DFT results

Formula & Space group & System & Theory & Remark & Directionally averaged hole effective mass (harmonic mean) [m0] \\
\hline
Ag$_4$SiCS$_6$ & Pm & - & GGA-PBEsol & doubtful: the gap is so narrow that the bands may be inverted & 0.519 \\
CsSbTe$_2$ & R3m & +3.6% shear strain between [0001] and [11-20] & r²SCAN & doubtful & 1.355 \\